Simulation summary

When a W dopant on a Hf site in m-HfO$_{2}$ (total magnetic moment 2 μB for q = -2 and 1 μB for q = -3, metastable configuration at q = -3) is calculated with DFT-HSE06 (remark: one charge is never the lowest (negative U); the same atoms are lower as another defect; one charge would lose its carrier to a band; such barriers missed their lab check, and real ones can be far lower), the height of the crossing point above the initial-state minimum in the configuration coordinate diagram, electron capture at q = -2 is 0.26 eV.
We ran DD-r2SCAN on C at an interstitial site in beta-Si$_{3}$N$_{4}$ (total spin moment of 0 μB in the +4 charge state and 1 μB in the +3 charge state) (remark: an unsure charge correction; such barriers missed their lab check, and real ones can be far lower) and found that its ΔE$_{b}$ for hole capture, q = +3 (classical, from potential energy curves along the configuration coordinate) is 0.16 eV and its ΔE$_{b}$ for h⁺ capture (Marcus), initial charge state +3 is 0.13 eV.